PBE0-D3(BJ)//ωB97X-D3(BJ) run on the gas-phase reaction CH3CH2OH + Si(OH)3(Si(OH)3) → SiH(OH)3 + Si(OH)3(OCH2CH3), second reactant: a molecular model of an oxygen vacancy, which is an Si-Si bond; surface modeled: silica (remark: not checked against measurements) finished: ΔH_rxn at 298 K = -125.2 kJ/mol
rev-vdW-DF2//PBE0-D3(BJ) run on gas-phase reaction Al(N(CH3)2)2(EtCp) → AlH(N(CH3)2)(EtCp) + CH3NCH2 (remark: not checked against measurements) finished: enthalpy of reaction at 298 K = 135.1 kJ/mol
PBE0-D3(BJ) run on the gas-phase reaction Ta(NtBu)(NEtMe)3 + H2 → Ta(NtBu)H(NEtMe)2 + HNEtMe (remark: not checked against measurements) finished: enthalpy of reaction at 298 K = 76.8 kJ/mol, ΔS_rxn at 298 K and 1 bar = 76 J/(mol K)
CCSD(T)//PBE0-D3(BJ) run on gas-phase reaction Pt(acac)2 + HF → PtF(acac) + Hacac, acac: acetylacetonato (remark: not checked against measurements) finished: enthalpy of reaction at 298 K = 212.4 kJ/mol
ωB97M-V//ωB97X-D3(BJ) (ωB97X-V for some structures) run on gas-phase protolysis Ni(tmeda)Cl2 + HCOOH → Ni(tmeda)(HCOO)Cl + HCl, tmeda: tetramethylethylenediamine (remark: this method missed its lab check on transition metals' reaction enthalpies) finished: ΔH_rxn at 298 K = 16.4 kJ/mol, ΔGr at 1 bar and 100 °C = 26.5 kJ/mol, ΔGr at 1 bar and 200 °C = 29.0 kJ/mol, ΔGr at 1 bar and 300 °C = 31.3 kJ/mol, ΔGr at 1 bar and 400 °C = 33.5 kJ/mol
ωB97M-V//ωB97X-D3(BJ) run on the gas-phase protolysis Co(CH2CHCH2)(CO)3 + N2H4 → Co(NH2NH)(CO)3 + CH3CHCH2 (remark: this method missed its lab check on transition metals' reaction enthalpies) finished: ΔH_rxn at 298 K = 31.8 kJ/mol, ΔGr at 1 bar and 100 °C = 22.7 kJ/mol, ΔGr at 1 bar and 200 °C = 20.2 kJ/mol, ΔGr at 1 bar and 300 °C = 17.7 kJ/mol, ΔGr at 1 bar and 400 °C = 15.3 kJ/mol
ωB97M-V//PBE0-D3(BJ) run on the gas-phase reaction SiH3(NsBu2) + NH3 → SiH2(NH2)(NsBu2) + H2 finished: enthalpy of reaction at 298 K = -54.8 kJ/mol, Gibbs free energy of reaction at 298 K and 1 bar = -41 kJ/mol, Gibbs free energy of reaction at 500 K and 1 bar = -34 kJ/mol, Gibbs free energy of reaction at 700 K and 1 bar = -28 kJ/mol
PBE0-D3(BJ)//ωB97X-D3(BJ) run on insertion reaction AlH(CH₃)₂ + SiH₂ → Al(SiH₃)(CH₃)₂ in the gas phase finished: ΔH_rxn at 298 K = -250.7 kJ/mol
PW6B95-D3(BJ)//ωB97X-D3(BJ) run on bimolecular gas-phase exchange WF₆ + SiH₂Cl₂ → WClF₅ + SiH₂ClF (remark: not checked against measurements) finished: ΔH_rxn at 298 K = -9.5 kJ/mol
PBE0-D3(BJ)//ωB97X-D3(BJ) run on bimolecular gas-phase exchange IrF₆ + BH₃ → IrHF₅ + BH₂F (remark: not checked against measurements; strong spin-orbit coupling is left out) finished: ΔH_rxn at 298 K = -160.8 kJ/mol
CCSD(T)//ωB97X-D3(BJ) run on the gas-phase ligand exchange ScBr3 + SiH2Cl2 → ScBr2Cl + SiH2BrCl (remark: not checked against measurements) finished: ΔH_rxn at 298 K = 7.1 kJ/mol
RPBE//PBE0-D3(BJ) run on gas-phase reaction Al(CH3CH(CH2)CH3)2(Me-amd) → AlH(CH3CH(CH2)CH3)(Me-amd) + CH3C(CH2)CH3, Me-amd: N,N'-dimethylacetamidinate (remark: not checked against measurements) finished: enthalpy of reaction at 298 K = 53.4 kJ/mol
PBE0-D3(BJ) run on the gas-phase reaction Mg(NEtMe)2 + NH3 → Mg(NH2)(NEtMe) + HNEtMe (remark: not checked against measurements) finished: enthalpy of reaction at 298 K = 0.8 kJ/mol, ΔS_rxn at 298 K and 1 bar = 43 J/(mol K)
PBE0-D3(BJ) run on gas-phase reaction Co(CO)3(NO) → Co(CO)2(NO) + CO (remark: the same calculation in ωB97M-V missed its lab check) finished: enthalpy of reaction at 298 K = 143.3 kJ/mol, ΔS_rxn (298 K, 1 bar) = 167 J/(mol K)
ωB97M-V//PBE0-D3(BJ) run on gas-phase reaction SiH2(CH3)2 → Si(CH3)2 + H2 (remark: not checked against measurements) finished: enthalpy of reaction at 298 K = 229.7 kJ/mol
CCSD(T)//ωB97X-D3(BJ) (ωB97X-V for some structures) run on vapor-phase conversion of Ru(C₆H₆) into RuH(C₆H₆)Cl via HCl oxidative addition (remark: the same calculation in ωB97M-V missed its lab check on transition metals' reaction enthalpies) finished: ΔH_rxn at 298 K = -239.6 kJ/mol